Computed values

* KCu4Se3 in P4/mmm: r²SCAN+rVV10 atomic volume 19.0 Å³/atom
* CrSeI in P42/mmc: r2SCAN atomic volume 26.7 Å³/atom
* Rb2Pt3Se4 in Fmmm: r²SCAN+rVV10 atomic volume 26.7 Å³/atom
* Li2BiI2 in P-3m1: r²SCAN+rVV10 atomic volume 33.3 Å³/atom